Within r2SCAN+D3(BJ), Zr3PTe14 [P1] (close pair) is found to have a minimum P–P separation of 3.303 Å. A neutral vacant Cu site (VCu) in CuGe [P6₃/mmc] (32 atoms/cell) was studied in BEEF-vdW, where its D(E) averaged from about 0.4 eV below to about 0.4 eV above EF equals 0.329 states/eV per atom. Cl at the S position (ClS) (site 2 of 2) in Cd₈S₂Se₅Te [Cm] (1 out of 4) was studied in hybrid DFT (HSE06), where its calculated largest gap near EF equals 0.970 eV and its calculated HOMO-LUMO gap equals 0.000 eV. A neutral As antisite on the Sb site (AsSb) (site 3 of 3) in Ga₃AsSb₂ [Pmm2] (relative to the pure elements, supercell of 24 atoms) was studied in hybrid DFT (HSE06) (remark: doubtful: it includes the strain energy of another functional's geometry), where its E_form equals -0.28 eV. Within r2SCAN+D3(BJ)-ATM, the (100) surface of BaAgBi [P4/nmm] (film thickness 7.5 Å) is found to have an ionization energy of 3.41 eV. Within DFT-PBEsol, PdNi₂Sn [P4/mmm] is found to have an elastic tensor component C33 of 249.0 GPa, an elastic tensor component C44 of 103.3 GPa and a polycrystalline Poisson's ratio ν (Hill average) of 0.313. Within hybrid DFT (HSE06), the (101̄0) surface of Hf₄In₂BN [P3̄m1] (film thickness 14.4 Å) is found to have a WF of 3.72 eV. Within hybrid DFT (HSE06), the (311) surface of Li₂O [Fm3̄m] (film thickness 5.5 Å) is found to have an ionization energy of 4.53 eV.